Calculated properties

ordered Al0.5In0.5N [P2/m], ordered P2/m structure with 56% unlike-atom pairs by DFT (PBEsol) → mass density 6.723 g/cc, mean nearest-neighbor separation 2.130 Å, lattice parameter along the a axis 5.410 Å, unit cell dimension b 3.078 Å, c-axis lattice parameter 7.556 Å, lattice angle β of the conventional cell 90.12 deg
hcp iron [P6_3/mmc] by DFT (PBEsol) → mass density 9.469 g/cc, mean nearest-neighbor separation 2.376 Å, lattice parameter along the a axis 2.428 Å, c-axis lattice parameter 3.836 Å, mean distance d_avg of the 12 nearest atoms from the Fe site 2.402 Å [measured: Fe (α, Im-3m): density 7.87 g/cm³]
NbO8Zr3 [Pmmm] by DFT (r2SCAN) → mass density 6.325 g/cc, mean nearest-neighbor separation 2.180 Å, lattice parameter along the a axis 3.585 Å, unit cell dimension b 5.050 Å, c-axis lattice parameter 7.172 Å, mean distance d_avg of the 8 nearest atoms from the Nb site 2.170 Å
K2WCl6 [Fm-3m] by DFT (PBEsol) → mass density 3.498 g/cc, mean nearest-neighbor separation 2.591 Å, lattice parameter along the a axis 9.660 Å, mean distance d_avg of the 6 nearest atoms from the W site 2.356 Å [measured: a = 9.88 Å (K2PtCl6 type)]
ordered Sr0.5Ca0.5 [P4/mmm] by DFT (PBEsol) → mass density 2.301 g/cc, mean nearest-neighbor separation 4.005 Å, lattice parameter along the a axis 4.005 Å, c-axis lattice parameter 5.746 Å, mean distance d_avg of the 8 nearest atoms from the Ca site 4.020 Å
Li5N2ScTe [P4/mmm] by DFT (LDA) → mass density 2.946 g/cc, mean nearest-neighbor separation 2.090 Å, lattice parameter along the a axis 4.081 Å, c-axis lattice parameter 7.961 Å, mean distance d_avg of the 2 nearest atoms from the Sc site 2.090 Å
Bi2S2Te [I41md] by DFT (PBE) → mass density 5.567 g/cc, mean nearest-neighbor separation 2.689 Å, lattice parameter along the a axis 7.091 Å, c-axis lattice parameter 14.47 Å, mean distance d_avg of the 4 nearest atoms from the Bi site 2.850 Å
Ba2SnTaO6 [P4/mmm] by DFT (PBE) → mass density 7.435 g/cc, mean nearest-neighbor separation 2.230 Å, lattice parameter along the a axis 4.189 Å, c-axis lattice parameter 8.531 Å, mean distance d_avg of the 6 nearest atoms from the Sn site 2.163 Å
La2YLuO6 [Pm] by DFT (PBE) → mass density 7.043 g/cc, lattice angle β of the conventional cell 91.68 deg
zinc-blende AlP [F-43m], +1.5% uniaxial strain along [001] by DFT (PBEsol) → mass density 2.344 g/cc, mean nearest-neighbor separation 2.372 Å, shortest P–neighbor distance in the first coordination shell 2.372 Å, first-shell P bond distance (max.) 2.372 Å, mean transverse strain ε_trans -0.500 % [measured: unstrained AlP (F-43m): density 2.424 g/cm³]
ordered TlCl0.5Br0.5 [Amm2] by DFT (PBEsol) → mass density 7.103 g/cc, mean nearest-neighbor separation 3.014 Å, lattice parameter along the a axis 4.772 Å, unit cell dimension b 4.281 Å, c-axis lattice parameter 11.99 Å, mean first-shell distance ⟨R⟩ for the Tl site 3.335 Å
ZrAs [P63/mmc], started as wurtzite by DFT (PBE) → mass density 5.524 g/cc, mean nearest-neighbor separation 2.673 Å, lattice parameter along the a axis 4.630 Å, c-axis lattice parameter 5.381 Å, shortest interatomic distance involving Zr 2.673 Å
α-titanium by DFT (PBE) → mass density 4.584 g/cc, mean nearest-neighbor separation 2.875 Å, lattice parameter along the a axis 2.937 Å, c-axis lattice parameter 4.643 Å, mean distance d_avg of the 12 nearest atoms from the Ti site 2.906 Å [measured: density 4.51 g/cm³ (hex), a = 2.951, c = 4.684 Å (α)]
GeIn2O7Si [Cm] by DFT (r2SCAN) → mass density 5.341 g/cc, mean nearest-neighbor separation 1.757 Å, lattice parameter along the a axis 6.656 Å, unit cell dimension b 8.747 Å, c-axis lattice parameter 4.838 Å, lattice angle β of the conventional cell 102.4 deg
Hf3Nb3SnSb [R3] by DFT (PBEsol) → mass density 11.29 g/cc, mean nearest-neighbor separation 2.761 Å, lattice parameter along the a axis 7.644 Å, c-axis lattice parameter 9.195 Å, mean distance d_avg of the 14 nearest atoms from the Hf site 3.126 Å
AgLaSe2 [P2_12_12_1] by DFT (r2SCAN) → mass density 6.053 g/cc, mean nearest-neighbor separation 2.780 Å, lattice parameter along the a axis 4.569 Å, unit cell dimension b 6.810 Å, c-axis lattice parameter 14.27 Å, mean distance d_avg of the 6 nearest atoms from the La site 3.011 Å
ScBP2 [P-3m1] by PBE+D3(BJ) → mass density 3.531 g/cc, mean nearest-neighbor separation 2.160 Å, lattice parameter along the a axis 3.218 Å, c-axis lattice parameter 12.34 Å, mean first-shell distance ⟨R⟩ for the Sc site 2.568 Å
O5TaV [I4mm] by DFT (PBE) → mass density 4.293 g/cc, mean nearest-neighbor separation 1.810 Å, lattice parameter along the a axis 5.124 Å, c-axis lattice parameter 9.190 Å, mean distance d_avg of the 5 nearest atoms from the V site 1.803 Å
ordered Cd2PbSe0.5S2.5 [P3m1] by DFT (PBEsol) → mass density 5.441 g/cc, mean nearest-neighbor separation 2.602 Å, lattice parameter along the a axis 4.188 Å, c-axis lattice parameter 22.17 Å, mean distance d_avg of the 4 nearest atoms from the Pb site 2.821 Å
CoCuSnBi [P3m1] by DFT (PBE) → mass density 9.677 g/cc, mean nearest-neighbor separation 2.593 Å, lattice parameter along the a axis 4.128 Å, c-axis lattice parameter 5.233 Å, mean distance d_avg of the 8 nearest atoms from the Co site 2.651 Å
ZrTiO4 [Pc] by DFT (PBEsol) → mass density 5.202 g/cc, mean nearest-neighbor separation 1.913 Å, lattice parameter along the a axis 4.946 Å, unit cell dimension b 4.947 Å, c-axis lattice parameter 5.332 Å, lattice angle β of the conventional cell 96.41 deg [measured: ZrTiO4 (orthorhombic, Pbcn): density 5.15 g/cm³ (theoretical density from unit cell)]
FeSi-type ruthenium monosilicide [P2_13], +2% equibiaxial strain in (001) by DFT (PBEsol) → mass density 8.153 g/cc, mean nearest-neighbor separation 2.389 Å, shortest Si–neighbor distance in the first coordination shell 2.389 Å, first-shell Si bond distance (max.) 2.984 Å, out-of-plane strain ε⊥ for the (001) orientation -1.981 % [measured: unstrained RuSi (cubic, T^4, P213): density 8.3 g/cm³]
MnNiBi2 [P-3m1] by DFT (PBE) → mass density 10.16 g/cc, mean nearest-neighbor separation 2.741 Å, lattice parameter along the a axis 4.314 Å, c-axis lattice parameter 5.390 Å, mean distance d_avg of the 6 nearest atoms from the Bi site 2.833 Å
MgTiO3 [I4/mcm] by DFT (LDA) → mass density 3.968 g/cc, mean nearest-neighbor separation 1.965 Å, lattice parameter along the a axis 5.198 Å, c-axis lattice parameter 7.445 Å, mean distance d_avg of the 12 nearest atoms from the Mg site 2.635 Å [measured: MgTiO3 (R-3): density 3.91 g/cm³ (single crystal, synthetic crystals, specific gravity)]